{"formula": "pristine tungsten (110) substrate", "case": "surface W atom (bonded to 10 W, and to C and W of the adsorbate; 0.2 Å above the adsorbate-free surface's top heavy atom; one of 3 alike) beside reacted W(CO)6 (split into C5O5W (on W) and CO (on W)), adsorption density 0.88 nm⁻²", "xc": "PBEsol ΔSCF on r2SCAN+rVV10 geometries", "remark": "its lab check passed, but had no case like this; other products may be lower", "Fermi-referenced W 4f7/2 XPS binding energy calibrated to a single measured peak [eV]": 31.32, "W 4f7/2 binding energy shift relative to the substrate peak [eV]": -0.07}